Computed values

## fluorine (space group R-3m), at 4 GPa
DFT (LDA) results
remark: doubtful
orientationally averaged effective hole mass (harmonic average): 3.018 m_0

## MgCdZnSe3 (space group P63mc), at 6 GPa
GLLB-SC results
orientationally averaged effective hole mass (harmonic average): 0.530 m_0

## calcium carbide (space group I4/mmm), -3.6% biaxial strain in the (110) plane
WC results
orientationally averaged effective hole mass (harmonic average): 1.775 m_0

## Ag₂Ge₄O₉ (space group Pca2₁)
DFT-PBEsol results
remark: doubtful
orientationally averaged effective hole mass (harmonic average): 6.315 m_0

## C7H7ClO4 (space group P-1)
r2SCAN+D3(BJ) results
remark: doubtful
orientationally averaged effective hole mass (harmonic average): 5.164 m_0

## Zn₄CdMgSe₆ (space group P3m1), -2.25% uniaxial strain along [1-100], other dimensions held
GLLB-SC results
orientationally averaged effective hole mass (harmonic average): 0.458 m_0

## C₂H₃P (space group Cmc2₁)
DFT (LDA) results
orientationally averaged effective hole mass (harmonic average): 2.145 m_0

## C40H24S2 (space group P-1), at 2 GPa
rVV10 results
remark: doubtful
orientationally averaged effective hole mass (harmonic average): 0.678 m_0